DFT results

According to DFT (r2SCAN), Mg8Pt2In [C2/m] has a wavelength at the reflectance minimum of 720 nm and a reflectance at the dip minimum of 72 %.